Simulation summary

gas-phase dissociative electron attachment e⁻ + AlMe3(C2H4) → AlMe2(C2H4)⁻ + CH3 / PBE0-D3(BJ)//ωB97X-D3(BJ) (remark: not checked against measurements) / thermochemical threshold energy at 0 K: 1.35 eV
gas-phase dissociative ionization e⁻ + LaMe3 → LaMe2 + CH3⁺ + 2 e⁻ / CCSD(T)//ωB97X-D3(BJ) (remark: not checked against measurements) / thermochemical threshold energy at 0 K: 12.51 eV
substrate-free Hf0.5Zr0.5O2 film 5 cation layers thick, cut parallel to the (-111) plane of the monoclinic P21/c crystal, Hf and Zr in alternate planes, with 6 H2O taken up on each face per 44 Å² cell / one-shot HSE06 on r2SCAN+rVV10 orbitals and geometries (remark: this method missed its lab check; some molecules are loosely bound and turn easily; sensitive to the arrangement of H; the k-mesh can miss a band edge) / ionisation energy (from the bulk band edge, face with the higher vacuum level): 6.34 eV / ionisation energy (from the bulk band edge, face with the lower vacuum level): 6.30 eV
breakup of the free negative ion LuCl2⁻ into LuCl and Cl⁻ fragments / ωB97M-V//ωB97X-D3(BJ) (remark: not checked against measurements) / dissociation energy at 0 K: 2.58 eV
Zn_Al defect 2.4 Å below the Al(111) surface / rev-vdW-DF2 (remark: this method missed its lab check on pure metals) / substitution energy (Zn taken from solid Zn, Al returned to solid Al): 0.09 eV / segregation energy (from the like site 4.7 Å deep, negative if this site is favored): -0.02 eV
Pt(111) with adsorbed N2O / detailed balance with unit sticking on optB88-vdW//rev-vdW-DF2 (remark: the same calculation in rev-vdW-DF2 missed its lab check on binding energies) / log10 of the desorption rate constant in s⁻¹ (200 °C): 13.0 / log10 of the desorption rate constant in s⁻¹ (300 °C): 13.2 / log10 of the desorption rate constant in s⁻¹ (400 °C): 13.4
diamond (carbon), interstitial phosphorus atom (P_i) / r2SCAN / distance from the P atom to its nearest neighbour, C (charge +1): 1.69 Å / distance from the P atom to its nearest neighbour, C (charge 0): 1.64 Å / distance from the P atom to its nearest neighbour, C (charge -1): 1.53 Å
PSG with a cation fraction P/(P + Si) of 1/9 (model Si32P4O74), one NH3 molecule, at one cell's bottleneck, in a ring of 7 Si, 2 P and 9 O atoms, centred 2.32 Å from the nearest atom of the undisturbed glass, closest contact H to O 2.05 Å / r2SCAN+rVV10 (remark: not checked against measurements; the glass is a bond-switching model) / barrier to permeation (highest point of the easiest path through the glass, relative to the free gas): 0.08 eV / barrier to diffusion (highest point of the easiest path through the glass, relative to the lowest site): 1.01 eV / zero-point correction to the barrier to permeation: 0.11 eV
amorphous In-Zn oxide (In:Zn = 1:3), O atom (bonded to 4 Zn at 1.95 to 1.97 Å), defect-free, quenched sample 2 / r2SCAN with semicore states (remark: such values missed their lab check; a learned potential made the glass) / quadrupole coupling C_Q of ¹⁷O: 3.50 MHz
Si (Fd-3m), Sb on Si's site at the 90° Shockley partial, Burgers vector 1/6⟨112⟩, line along ⟨110⟩, glide plane (111), core structure: glide set, with the double-period reconstruction, one defect per 15.4 Å of line / dielectric-dependent r2SCAN hybrid on r2SCAN geometries (remark: the same calculation in r2SCAN missed its lab check) / binding energy to the dislocation (positive if they attract, charge +1): 0.30 eV
a-SiO2 with OH coverage of 4.1 nm⁻², surface Si atom (bonded to 4 O; 1.7 Å below the surface's top heavy atom; one of 7 alike) / r2SCAN+rVV10 (remark: one small patch, and a learned potential made the glass; the surface is metastable, as it has a lower form) / shortest bond length Si-O: 1.61 Å / longest bond length Si-O: 1.65 Å
bare Ru(0001), bis(ethylcyclopentadienyl)ruthenium adsorbed on a full inhibitor layer of (dimethylamino)trimethylsilane (bound by SiMe3(NMe2) → SiC5H14N* + ½ H2; 1.9 per nm²), less one molecule per cell,, 1.57 nm² cell, gas at 10 Pa / transition-state theory on optB88-vdW//r2SCAN+rVV10 (remark: not checked against measurements; with estimated vibrations) / log10 of the equilibrium fractional coverage by the intact molecule, ignoring reactions (250 °C): -3.5